Simulation summary

r2SCAN+U gives Na2SrVO9P2 (space group Pnma, No. 62) an average Bader volume of Na of 8.1 Å3, an average Bader volume of Sr of 16.3 Å3, an average Bader volume of V of 7.5 Å3, an average Bader volume of P of 2.8 Å3 and an average Bader volume of O of 15.0 Å3.
r2SCAN+U predicts that Fe4Y3SrO12 (space group Pm, No. 6) has an average Bader volume of Sr of 14.8 Å3, an average Bader volume of Y of 12.2 Å3, an average Bader volume of Fe of 7.2 Å3 and an average Bader volume of O of 12.3 Å3.
DFT-r2SCAN predicts that Zn3Au2Pd (space group P4/mmm, No. 123) has an average Bader volume of Pd of 16.9 Å3, an average Bader volume of Au of 19.9 Å3 and an average Bader volume of Zn of 11.3 Å3.
DFT-r2SCAN gives CsGeON (space group Pca21, No. 29) an average Bader volume of Cs of 33.0 Å3, an average Bader volume of Ge of 8.8 Å3, an average Bader volume of O of 16.9 Å3 and an average Bader volume of N of 15.6 Å3.
DFT-r2SCAN predicts that Zn5PtCa6 (space group Cmmm, No. 65) has an average Bader volume of Ca of 14.8 Å3, an average Bader volume of Pt of 37.4 Å3 and an average Bader volume of Zn of 31.4 Å3.
r2SCAN+rVV10 gives C8H8BrClO (space group P21/c, No. 14) an average Bader volume of C of 9.8 Å3, an average Bader volume of H of 6.1 Å3, an average Bader volume of O of 13.2 Å3, an average Bader volume of Br of 35.6 Å3 and an average Bader volume of Cl of 32.3 Å3.
r2SCAN+rVV10 gives PaCsS3 (space group Pm-3m, No. 221) an average Bader volume of Cs of 35.1 Å3, an average Bader volume of Pa of 18.7 Å3 and an average Bader volume of S of 30.8 Å3.
r2SCAN+U gives Ag2CoAlF7 (space group P-1) an average Bader volume of Ag of 19.2 Å3, an average Bader volume of Co of 9.0 Å3, an average Bader volume of Al of 3.0 Å3 and an average Bader volume of F of 12.7 Å3.
DFT-r2SCAN gives Ga2MgSr2 (space group C2/m, No. 12) an average Bader volume of Sr of 22.9 Å3, an average Bader volume of Mg of 11.8 Å3 and an average Bader volume of Ga of 43.0 Å3.
DFT-r2SCAN gives Pt2ZnIn2 (space group Immm) an average Bader volume of Pt of 21.7 Å3, an average Bader volume of Zn of 12.8 Å3 and an average Bader volume of In of 17.5 Å3.
DFT-r2SCAN predicts that ordered K1.5Na0.5PO3F (space group P-3m1, No. 164) has an average Bader volume of K of 19.1 Å3, an average Bader volume of Na of 8.2 Å3, an average Bader volume of P of 2.9 Å3, an average Bader volume of O of 17.5 Å3 and an average Bader volume of F of 16.3 Å3.
DFT-r2SCAN predicts that Ni5MgSb (space group P4/mmm, No. 123) has an average Bader volume of Mg of 4.8 Å3, an average Bader volume of Ni of 13.7 Å3 and an average Bader volume of Sb of 19.9 Å3.